{"compound": "GaSc5N6", "space_group": "P4/mmm", "system": "+2% biaxial strain parallel to (001), zero out-of-plane strain", "method": "DFT (PBEsol)", "remark": "doubtful", "strain-induced change in total energy [meV/atom]": 12.49}
{"compound": "Sb2S3", "system": "two-dimensional crystal, +2% in-plane uniaxial strain perpendicular to the shortest lattice vector, other dimensions fixed", "method": "DFT (PBEsol)", "strain-induced change in total energy [meV/atom]": 0.232, "σ2D (uniaxial, tensile positive) [N/m]": 0.260}
{"compound": "Al10MoW", "space_group": "P312", "system": "+1.12% shear deformation between [11-20] and [1-100]", "method": "PET-OMAD-S (machine-learned potential)", "strain-induced change in total energy [meV/atom]": 0.497, "shear stress σs [GPa]": 0.967}
{"compound": "GdFeO3-type RuSrO3", "system": "+3% shear deformation between [010] and [001]", "method": "MACE-MPA-0 (machine-learned potential)", "strain-induced change in total energy [meV/atom]": 1.991, "shear stress σs [GPa]": 1.698}
{"compound": "KLiBi2O6", "space_group": "R32", "system": "-3% uniaxial strain along [1-100]", "method": "DFT (PBEsol)", "strain-induced change in total energy [meV/atom]": 5.556, "uniaxial tensile stress (negative in compression) [GPa]": -4.214}
{"compound": "MoWN2", "space_group": "P3m1", "system": "(0001) biaxial strain, ε = +1%", "method": "PET-OMat-S (machine-learned potential)", "strain-induced change in total energy [meV/atom]": 4.606, "mean in-plane stress (negative in compression) [GPa]": 7.119}
{"compound": "Sc3Al2InN6", "space_group": "C2/m", "system": "+1.5% biaxial strain in the (001) plane", "method": "DFT (PBEsol)", "strain-induced change in total energy [meV/atom]": 6.348, "mean in-plane stress (negative in compression) [GPa]": 6.237}
{"compound": "Pb2SeSO6", "space_group": "Pm", "system": "+2% biaxial strain in the (010) plane, other dimensions held", "method": "SevenNet-0 (machine-learned potential)", "strain-induced change in total energy [meV/atom]": 3.257, "mean in-plane stress (negative in compression) [GPa]": 1.477}
{"compound": "SnSi11", "space_group": "P3m1", "system": "(0001) biaxial strain, ε = -0.75%", "method": "PET-OMat-S (machine-learned potential)", "strain-induced change in total energy [meV/atom]": 1.342, "mean in-plane stress (negative in compression) [GPa]": -1.369}
{"compound": "Hf4NbN5", "space_group": "I4/mmm", "system": "+2.4% biaxial strain in the (100) plane, other dimensions held", "method": "PET-OMat-S (machine-learned potential)", "strain-induced change in total energy [meV/atom]": 23.49, "mean in-plane stress (negative in compression) [GPa]": 12.82}
{"compound": "paraelectric NbLiO3", "system": "(11-20) biaxial strain, ε = +1.5%", "method": "PET-OMat-S (machine-learned potential)", "strain-induced change in total energy [meV/atom]": 4.559, "mean in-plane stress (negative in compression) [GPa]": 4.329}
{"compound": "Ru2TiTa", "space_group": "P4/mmm", "system": "(100) biaxial strain, ε = +1.5%", "method": "MACE-MPA-0 (machine-learned potential)", "strain-induced change in total energy [meV/atom]": 6.492, "mean in-plane stress (negative in compression) [GPa]": 4.733}
{"compound": "Ti3GeO8", "space_group": "Pm", "system": "uniaxially strained by +2% along [010], zero transverse strain", "method": "PET-OMAD-S (machine-learned potential)", "strain-induced change in total energy [meV/atom]": 3.637, "uniaxial tensile stress (negative in compression) [GPa]": 3.604}
{"compound": "GeBi2Te4", "system": "two-dimensional crystal, +1% in-plane uniaxial strain perpendicular to the shortest lattice vector, other dimensions fixed", "method": "PET-OMAD-S (machine-learned potential)", "strain-induced change in total energy [meV/atom]": 0.381, "σ2D (uniaxial, tensile positive) [N/m]": 0.545}
{"compound": "NiPtSi2", "space_group": "Pmn21", "system": "+1.5% uniaxial deformation along [010]", "method": "CHGNet 0.3.0 (machine-learned potential)", "strain-induced change in total energy [meV/atom]": 0.796, "uniaxial tensile stress (negative in compression) [GPa]": 1.081}
{"compound": "Ag2BaSe2", "space_group": "I4/mmm", "system": "(001) biaxial strain, ε = -1%", "method": "DFT (PBE)", "strain-induced change in total energy [meV/atom]": 1.472, "mean in-plane stress (negative in compression) [GPa]": -0.836}
{"compound": "PdPtGeSi", "space_group": "Pmc21", "system": "+1.6% uniaxial deformation along [001]", "method": "MACE-MPA-0 (machine-learned potential)", "strain-induced change in total energy [meV/atom]": 1.673, "uniaxial tensile stress (negative in compression) [GPa]": 2.082}
{"compound": "Ta2ScYO8", "space_group": "P2", "system": "+1% uniaxial deformation along [010]", "method": "DFT (PBEsol)", "strain-induced change in total energy [meV/atom]": 0.290, "uniaxial tensile stress (negative in compression) [GPa]": 0.977}
{"compound": "β-tridymite SiO2", "space_group": "P63/mmc", "system": "+1.6% uniaxial deformation along [0001]", "method": "non-SCC DFTB (tight binding)", "strain-induced change in total energy [meV/atom]": 2.720, "uniaxial tensile stress (negative in compression) [GPa]": 3.388}
{"compound": "Mo2WSi6", "space_group": "C222", "system": "-1.5% uniaxial deformation along [010]", "method": "DFT (PBEsol)", "strain-induced change in total energy [meV/atom]": 3.985, "uniaxial tensile stress (negative in compression) [GPa]": -6.428}
{"compound": "cubic BaTiO3", "space_group": "Pm-3m", "system": "+1.8% shear strain between [001] and [110]", "method": "DFT (r2SCAN)", "strain-induced change in total energy [meV/atom]": 1.689, "shear stress σs [GPa]": 2.376}
{"compound": "Al4Ag2NbMo", "space_group": "Pmm2", "system": "(100) biaxial strain, ε = -1.6%", "method": "PET-MAD-S 1.6 (machine-learned potential)", "strain-induced change in total energy [meV/atom]": 5.520, "mean in-plane stress (negative in compression) [GPa]": -3.623}
{"compound": "In6PAs4Sb", "space_group": "Pm", "system": "+2% biaxial strain parallel to (001), zero out-of-plane strain", "method": "DFT (r2SCAN)", "strain-induced change in total energy [meV/atom]": 9.326, "mean in-plane stress (negative in compression) [GPa]": 2.473}
{"compound": "Ba2PbSn3O9", "space_group": "P4/mmm", "system": "+2.4% shear strain between [100] and [001]", "method": "DFT (PBE)", "strain-induced change in total energy [meV/atom]": 2.162, "shear stress σs [GPa]": 1.996}
{"compound": "Zn3CdO4", "space_group": "Cm", "system": "(001) biaxial strain, ε = +1.2%", "method": "PBEsol+D3", "strain-induced change in total energy [meV/atom]": 1.384, "mean in-plane stress (negative in compression) [GPa]": 1.307}
{"compound": "W3GeSi5", "space_group": "Imm2", "system": "+1.5% shear deformation between [100] and [001]", "method": "MACE-MPA-0 (machine-learned potential)", "strain-induced change in total energy [meV/atom]": 1.677, "shear stress σs [GPa]": 2.602}
{"compound": "SiGe7", "space_group": "P-43m", "system": "+2% biaxial strain in the (110) plane", "method": "GFN1-xTB (tight binding)", "strain-induced change in total energy [meV/atom]": 7.467, "mean in-plane stress (negative in compression) [GPa]": 2.408}
{"compound": "HgZnSTe", "space_group": "Pmm2", "system": "+1.6% biaxial strain in the (001) plane", "method": "Stillinger-Weber (force field)", "strain-induced change in total energy [meV/atom]": 2.918, "mean in-plane stress (negative in compression) [GPa]": 1.102}
{"compound": "Hg2Cd4SeS5", "space_group": "P3m1", "system": "(11-20) biaxial strain, ε = +1.5%", "method": "Stillinger-Weber (force field)", "strain-induced change in total energy [meV/atom]": 4.289, "mean in-plane stress (negative in compression) [GPa]": 1.782}
{"compound": "MoTiLi2O6", "space_group": "R3", "system": "+3% biaxial strain parallel to (11-20), zero out-of-plane strain", "method": "PET-OMAD-S+D3(BJ) (machine-learned potential)", "strain-induced change in total energy [meV/atom]": 14.63, "mean in-plane stress (negative in compression) [GPa]": 7.351}
{"compound": "zinc-blende AgCl", "system": "+3% uniaxial deformation along [110]", "method": "DFT (PBE)", "strain-induced change in total energy [meV/atom]": 0.843, "uniaxial tensile stress (negative in compression) [GPa]": 0.344}
{"compound": "Cu4Au3", "space_group": "Imm2", "system": "+2% biaxial strain parallel to (001), zero out-of-plane strain", "method": "EAM (force field)", "remark": "doubtful: it relaxed to a cell whose proportions differ from the given one's by over 8%", "strain-induced change in total energy [meV/atom]": 13.55, "mean in-plane stress (negative in compression) [GPa]": 7.520}